Simulation summary

formula  space group  system  functional  result
BaTiF$_{6}$  R$\bar{3}$, no. 148  -  DFT (PBEsol)  calculated band-gap energy 4.8 eV
PbSiBi2  R3m  on the lattice of PbGeBi2  DFT-LDA  mean NN distance 2.980 angstrom; ⟨d⟩ from the Si site to its 6 NNs 2.924 angstrom
MgZn2N2  P-3m1  -  PW91  calculated minimum direct band gap 0.286 eV
Hf$_{3}$NbO$_{8}$  P4/mmm, no. 123  -  DFT (PBE)  mean atomic volume 11 Å3/atom